Calculated properties

AlAu14Cr (#38); r2SCAN meta-GGA; principal EFG component Vzz at the Cr site: 0.63 ×10²¹ V/m²; asymmetry parameter η of the Cr EFG tensor: 0.86; unsigned quadrupole coupling constant (QCC) of Cr: 2.29 MHz; highest Cr NQR frequency: 1.28 MHz; principal EFG component Vzz at the Al site: 1.80 ×10²¹ V/m²; asymmetry parameter η of the Al EFG tensor: 0.56